First-principles data

Formula; Space group; Case; Functional; Remark; Ionization energy [eV]; measured
As2Se3; -; sheet; DFT-LDA; doubtful: it relaxed to a cell whose proportions differ from the given one's by over 8%; 5.0; -
ZnSiCl6; -; sheet; HSE06@PBE; -; 8.6; -
barium cuprate; Cmcm, No. 63; (001) surface plane, film 8.0 angstroms in thickness; DFT (PBEsol); -; 3.7; -
AlClCuN; P3m1, No. 156; (11-20) surface plane, film 6.5 angstroms in thickness; PBE+D3; -; 5.2; -
rock-salt SrTe; Fm-3m; (110) surface, 7.0 Å film; DFT (PBE); -; 3.8; -
mercury sulfide; P63mc, No. 186; (10-10) surface plane, film 3.6 angstroms in thickness; DFT (PBEsol); -; 5.1; HgS (phase not stated): ionisation energy 5.9 eV (photoelectric threshold)
Y2Hf2O7; C2/m; (010) surface, 4.7 Å film; HSE03; -; 5.9; -
GaIn5S6; -; freestanding sheet; HSE06 hybrid DFT; doubtful; 6.9; -
BiSbTe3; R3m, No. 160; freestanding sheet, 3 monolayers; PBEsol+D3; doubtful; 4.9; -
germanium selenide; -; neutral Se vacancy in a sheet, 36-site supercell; HSE06 hybrid DFT; doubtful; 4.8; -
HSi3; -; freestanding sheet, Br-terminated in place of the outermost H; vdW-DF2; -; 5.4; -
cubic strontium fluoride; Fm-3m, No. 225; (110) surface plane, film 14.3 angstroms in thickness; DFT (PBE); -; 6.5; SrF2 (Fm-3m): ionisation energy 10.96 eV (printed as work function, counted from valence band top)
OSSr2; R-3m, No. 166; (11-20) surface plane, film 5.9 angstroms in thickness; DFT-LDA; -; 3.5; -
Mg4Se3Te; Cm; (010) surface, 8.6 Å film; DFT (PBEsol); -; 6.1; -
In2SSe; R3m, No. 160; freestanding sheet, 2 monolayers; PBE+D3(BJ); doubtful; 6.0; -
gallium niobate; Cmmm, No. 65; (010) surface plane, film 13.4 angstroms in thickness; DFT (PBE); -; 7.2; -